Computed values

Within HISS + one-dimensional multiphonon theory with HSE06 coupling, B on C's site next to Mg on Si's site in 4H-SiC in P63mc (on the quasi-cubic site of C and the quasi-cubic site of Si, net spin 1 μB at charge -2 and 0 μB at charge -3) (remark: the pair isn't bound at some charges; such values missed their lab check badly, and real capture can be far faster) is found to have an electron capture cross-section σn at 300 K via direct multiphonon emission, defect charge q = -2 before capture of 7.5e-20 cm².
Within HSE06 + one-dimensional multiphonon theory, germanium incorporated on the aluminum sublattice (GeAl) in α-Al₂O₃ (spin state with total moment 1 μB for defect charge 0 and 0 μB for defect charge -1) (remark: one charge is never the lowest (negative U); such values missed their lab check badly, and real capture can be far faster) is found to have an electron capture cross-section σn at 300 K via direct multiphonon emission, defect charge q = 0 before capture of 1e-15 cm², an electron capture cross-section σn at 150 K via direct multiphonon emission, defect charge q = 0 before capture of 9.1e-16 cm², an electron capture cross-section σn at 450 K via direct multiphonon emission, defect charge q = 0 before capture of 1.5e-15 cm², a Cn (300 K, direct multiphonon capture, defect charge q = 0 before capture) of 2e-08 cm³/s and an Eσ for electron capture near 300 K, initial charge state q = 0 of 0.02 eV.
Within HISS + one-dimensional multiphonon theory with HSE06 coupling, the vacancy-scandium pair (VO–ScHf) in HfZrO₄ in Pc (O site, 2 Hf + 1 Zr neighbours at a mean 2.11 Å, net moment 1 μB at charge 0 and 0 μB at charge -1, metastable form at charge -1) (remark: depends on where the coupling is taken; such values missed their lab check badly, and real capture can be far faster) is found to have an electron capture cross-section σn at 300 K via direct multiphonon emission, defect charge q = 0 before capture of 5.6e-15 cm².
C on Si's site next to interstitial F in diamond cubic Si in Fd-3m (net spin 1 μB at charge 0 and 0 μB at charge -1, in a metastable form at charge -1) was studied in DD-r2SCAN + one-dimensional multiphonon theory with HSE06 coupling (remark: one charge is never the lowest (negative U); one charge would lose its carrier to a band; such values missed their lab check badly, and real capture can be far faster), where its electron capture cross-section σn at 300 K via direct multiphonon emission, defect charge q = 0 before capture equals 6.2e-16 cm².